Calculated properties

Crystal; Symmetry; Functional; Remark; Result
MgAuGa intermetallic; Pnma; r2SCAN; -; "real part of the dielectric constant at a wavelength of 633 nm -8.4; imaginary part of the dielectric function at 633 nm 13"
barium iron fluoride Ba7Fe7F34; C2/m; r2SCAN+U; -; "mean net atomic charge of Ba from Bader analysis 1.76 e; mean net atomic charge of Fe from Bader analysis 2.06 e; mean net atomic charge of F from Bader analysis -0.79 e"
BaAu4Al4 intermetallic; P4_2/nmc; r2SCAN; -; ρλ figure of merit along the worst transport axis 29.3 ×10⁻¹⁶ Ω m²
barium vanadium fluoride BaVF6; C2/m; r2SCAN+U; -; volume per atom 14.1 Å³/atom
rubidium cadmium indium chloride RbCd2InCl6; C2/c; r2SCAN+rVV10; -; "minimum Cd–Cl interatomic distance 2.48 Å; minimum In–Cl interatomic distance 3.05 Å; minimum Rb–Cl interatomic distance 3.26 Å"
BiSc6P2S3; C2/m; r2SCAN; metallic, and in good metals electrons carry most of the heat; "B/G 1.51; longitudinal elastic wave velocity (v_l) 6.13 km/s; transverse wave speed c_T 3.63 km/s; Debye-averaged speed of sound 4.02 km/s; T_Debye 444 K; κ_L,min 1.0 W m-1 K-1"
PuCoBC; P4/nmm; r2SCAN; -; "average Bader volume of Pu 16.9 Å³; average Bader volume of Co 11.1 Å³; average Bader volume of B 6.5 Å³; average Bader volume of C 13.0 Å³"
WSb2O6; P2_1; r2SCAN; -; "B/G 1.51; longitudinal elastic wave velocity (v_l) 3.90 km/s; transverse wave speed c_T 2.31 km/s; Debye-averaged speed of sound 2.56 km/s; T_Debye 314 K; κ_L,min 0.81 W m-1 K-1"
Hf3Zr3MnSn2; P-62m; r2SCAN; -; "magnitude of m_s(Mn) with SOC 2.77 μ_B; total spin magnetic moment with spin-orbit coupling 2.80 μB per formula unit"
LiK2AsO4; C2/m; r2SCAN shifted to the HSE06 gap; -; "threshold energy for direct absorption of 1 per micrometer 6.60 eV; calculated excess of the optical onset over the energy gap 0.66 eV; threshold energy for direct absorption of 10 per micrometer 6.96 eV; direct absorption coefficient at 589 nm 0.00 per μm; maximum theoretical PV efficiency for a 0.5-micrometer-thick absorber (direct absorption only) 0.0 %"
LaSc2MgPd4; R-3m; r2SCAN; -; "La-5d N(E_F) per eV per La atom 1.07; La-4f N(E_F) per eV per La atom 0.075; Sc-3d N(E_F) per eV per Sc atom 1.06; Pd-4d N(E_F) per eV per Pd atom 0.11"
Sc12Mg3Zr; P4/mmm; r2SCAN; -; "Sc-3d N(E_F) per eV per Sc atom 0.94; Zr-4d N(E_F) per eV per Zr atom 0.76"
scandium iridium palladium boride ScIr2PdB; P4/mmm; r2SCAN; -; ΔH_f -0.69 eV per atom
titanium gold nitride Ti3AuN; Cmcm; r2SCAN; -; "Ti-3d N(E_F) per eV per Ti atom 0.98; Au-5d N(E_F) per eV per Au atom 0.17; N-2p N(E_F) per eV per N atom 0.041"
silver tetraiodozincate; Pmn2_1; r2SCAN shifted to the HSE06 gap + spin-orbit coupling; -; "RI at 589 nm (along a) 2.21; refractive index at 589 nm for light polarized along b 2.23; refractive index for 589 nm light polarised parallel to the c-axis 2.25"
Sr2AgCl6; P21/c; r2SCAN+rVV10; -; "effective hole mass along a direction tilted 5° from the normal to the a–b plane 2.5 m_e; hole effective mass along [010] 12 m_e; hole effective mass m_h* at 5° from [100] 17 m_e"